First-principles data

HSE predicts that GdKPo$_2$ (#194) has a hole effective mass m$_h$* harmonically averaged over directions of 0.284 m_0 and a highest spin magnetic moment among all atomic sites of 7.066 Bohr magnetons.

mBJ predicts that BaSbAsO$_6$ (#149) (remark: doubtful) has a hole effective mass m$_h$* harmonically averaged over directions of 3.561 m_0.